DFT results

tetragonal MgLaCuGa2 [I-4m2, no. 119] by PBEsol → lowest zone-centre optic mode frequency (negative when imaginary) 84.33 cm-1
rhombohedral SnGeSeTe [R3m, no. 160] by PET-MAD-S 1.6 (machine-learned potential) (remark: doubtful: it relaxed to a cell whose proportions differ from the given one's by over 8%) → lowest zone-centre optic mode frequency (negative when imaginary) 51.79 cm-1
monoclinic Nb2Ti3C5 [C2/m, no. 12] by SevenNet-l3i5 (machine-learned potential) → lowest zone-centre optic mode frequency (negative when imaginary) 151.9 cm-1
TaNb10 [C2/m] by PET-MAD-S 1.6 (machine-learned potential) → lowest zone-centre optic mode frequency (negative when imaginary) 68.77 cm-1
trigonal CoCu3In6 [P3m1, no. 156] by MACE-MPA-0 (machine-learned potential) → lowest zone-centre optic mode frequency (negative when imaginary) 44.77 cm-1
FeRhS4 [P21/c] by SevenNet-0 (machine-learned potential) → lowest zone-centre optic mode frequency (negative when imaginary) 75.96 cm-1
tetragonal MgLaAgSi2 [I-4m2, no. 119] by PBEsol → lowest zone-centre optic mode frequency (negative when imaginary) 96.13 cm-1
hexagonal V4AgGaC2 [P-6m2, no. 187] by PBEsol → lowest zone-centre optic mode frequency (negative when imaginary) 81.77 cm-1
MgBeSn2As4 [I-4] by MACE-MPA-0 (machine-learned potential) → lowest zone-centre optic mode frequency (negative when imaginary) 71.35 cm-1
orthorhombic Ti3Ru [Cmcm, no. 63] by SevenNet-0 (machine-learned potential) → lowest zone-centre optic mode frequency (negative when imaginary) 80.13 cm-1
tetragonal ScSbSe [P4/nmm, no. 129] by PET-OMat-S (machine-learned potential) → lowest zone-centre optic mode frequency (negative when imaginary) 39.40 cm-1
monoclinic Mg2TaN3 [C2/m, no. 12] by PBEsol → lowest zone-centre optic mode frequency (negative when imaginary) 51.79 cm-1
hexagonal NbCrGaC [P63mc, no. 186] by SevenNet-l3i5 (machine-learned potential) → lowest zone-centre optic mode frequency (negative when imaginary) 61.65 cm-1
orthorhombic Y2FeIrGa4 [Amm2, no. 38] by PBEsol (remark: not the ground state) → lowest zone-centre optic mode frequency (negative when imaginary) 66.82 cm-1
tetragonal Sr2Ca2SbBiO [I4mm, no. 107] by SevenNet-l3i5+D3(BJ) (machine-learned potential) → lowest zone-centre optic mode frequency (negative when imaginary) 54.68 cm-1
monoclinic ScSbSe2Te [Cm, no. 8] by rVV10 → lowest zone-centre optic mode frequency (negative when imaginary) 46.84 cm-1
orthorhombic Y2ScInN4 [Pmm2, no. 25] by PBEsol → lowest zone-centre optic mode frequency (negative when imaginary) -114.5 cm-1
SrSnS2 [Pmn21] by PBEsol → lowest zone-centre optic mode frequency (negative when imaginary) 41.70 cm-1
hexagonal Sc2SbTe [P63/mmc, no. 194] by PBEsol → lowest zone-centre optic mode frequency (negative when imaginary) 76.27 cm-1
tetragonal V6Ga2C [I4/mmm, no. 139] by PBEsol → lowest zone-centre optic mode frequency (negative when imaginary) 89.76 cm-1
tetragonal Mn2Fe5Co [I4mm, no. 107] by MEAM (force field) → lowest zone-centre optic mode frequency (negative when imaginary) 113.9 cm-1
monoclinic Pd5Ni7 [C2/m, no. 12] by MEAM (force field) → lowest zone-centre optic mode frequency (negative when imaginary) 76.06 cm-1
Pt4AgZn5 [P4/mmm] by PBEsol → lowest zone-centre optic mode frequency (negative when imaginary) 38.36 cm-1
LaGa2Si2 [P-3m1] by PET-OMAD-S (machine-learned potential) → lowest zone-centre optic mode frequency (negative when imaginary) 80.41 cm-1
orthorhombic Hf3RhCo2 [Cmmm, no. 65] by SevenNet-l3i5 (machine-learned potential) → lowest zone-centre optic mode frequency (negative when imaginary) -47.16 cm-1
tetragonal PtCu8 [I4/mmm, no. 139] by PBEsol → lowest zone-centre optic mode frequency (negative when imaginary) 120.2 cm-1
tetragonal BaPdAlSi2 [I-4m2, no. 119] by PET-OMAD-S (machine-learned potential) → lowest zone-centre optic mode frequency (negative when imaginary) 53.41 cm-1
AcHO2 [P21/m] by BEEF-vdW → lowest zone-centre optic mode frequency (negative when imaginary) 91.52 cm-1
orthorhombic CoPt5Ni6 [Immm, no. 71] by EAM (force field) → lowest zone-centre optic mode frequency (negative when imaginary) 68.83 cm-1
trigonal AlSiO3 [P-31m, no. 162] by PBEsol → lowest zone-centre optic mode frequency (negative when imaginary) 265.2 cm-1
monoclinic Sc2Ta3C4 [C2/m, no. 12] by PBEsol → lowest zone-centre optic mode frequency (negative when imaginary) 138.8 cm-1
tetragonal Fe4Pt5Ni [P4/mmm, no. 123] by PBEsol → lowest zone-centre optic mode frequency (negative when imaginary) 47.40 cm-1